Within r2SCAN, the (110) surface of B2 CoTi (Pm-3m) (8.4 Å film) (remark: doubtful) is found to have a vacuum work function of 4.13 eV.
a (110)-oriented B2 AuMg surface (9.2 Å thick film) was studied in optB86b-vdW, where its vacuum work function equals 4.23 eV.
a (100)-oriented tetragonal CaPd2As2 surface (I4/mmm) (6.4 Å thick film) was studied in r2SCAN (remark: doubtful), where its vacuum work function equals 4.00 eV.
Within PBEsol, the (100) surface of TiTaSi2 (Immm) (5.3 Å film) is found to have a vacuum work function of 4.20 eV.
a (100)-oriented tetragonal CuBiOTe surface (P4/nmm) (4.0 Å thick film) was studied in PBE, where its vacuum work function equals 3.79 eV.
Within optB86b-vdW, a (001)-oriented rock-salt YSe surface (Fm-3m) (11.4 Å thick film) is found to have a vacuum work function of 3.00 eV.
A (100) slab of ThSb2 (around 9 angstroms thick, outermost antimony swapped out for bismuth) was studied in LDA, where its vacuum work function equals 4.94 eV.
a (110)-oriented cubic ordered LiMg0.5Cd0.5 surface (Fm-3m) (7.1 Å thick film) was studied in PBE, where its vacuum work function equals 3.67 eV.
Within PBEsol, substitutional silicon on the antimony site (Si_Sb) (next to 6 Se) in a sheet of Sb2Se2Te (-1.6% in-plane biaxial strain, 25% Si doping) (remark: doubtful) is found to have a vacuum work function of 5.02 eV.
The (11-20) surface of PdNiAl3 (P3m1) (6.1 Å film) was studied in PBE, where its vacuum work function equals 4.38 eV.
A nanosheet of monoclinic ScVAs2Cl2 (Pm) (thickness 1 layer) was studied in PBE+D2 (remark: doubtful), where its vacuum work function equals 5.03 eV.
a (11-20)-oriented rhombohedral PtCuAl4 surface (R-3m) (8.2 Å thick film) was studied in PBE, where its vacuum work function equals 4.27 eV.
a (110)-oriented orthorhombic PdSn4 surface (Ccce) (8.4 Å thick film) was studied in r2SCAN, where its vacuum work function equals 4.32 eV.
Within revPBE, the (100) surface of TaPtSi2 (Pmn21) (3.5 Å film) is found to have a vacuum work function of 4.34 eV.
The (100) surface of TiAu3 (I4/mmm) (6.4 Å film) was studied in PBEsol, where its vacuum work function equals 4.85 eV.
Within PBE, a (010)-oriented orthorhombic RhPtO4 surface (Cmmm) (6.5 Å thick film) is found to have a vacuum work function of 6.65 eV.